Calculated properties

| formula | symmetry | method | remark | heat of formation [eV atom⁻¹] |
|---|---|---|---|---|
| Co3RuGeSi3 | R3 | PW91 | doubtful: it includes the strain energy of another functional's geometry | -0.42 |